DFT results

Formula, Space group, Theory, Result
MnCr2VTe6, "R3, No. 146", r²SCAN+rVV10, absolute value of eQV_zz/h at the vanadium nucleus 1.10 MHz; maximum vanadium nuclear quadrupole resonance (NQR) frequency 0.236 MHz
C7H7CoNO6, "C2/c, No. 15", r²SCAN+rVV10, absolute value of eQV_zz/h at the cobalt nucleus 121 MHz; maximum cobalt nuclear quadrupole resonance (NQR) frequency 25.6 MHz